Simulation summary

Fe5Si3 (No. 229) | r²SCAN | states at the Fermi level per eV per atom of its element (Fe 3d): 0.67 | states at the Fermi level per eV per atom of its element (Si 3p): 0.028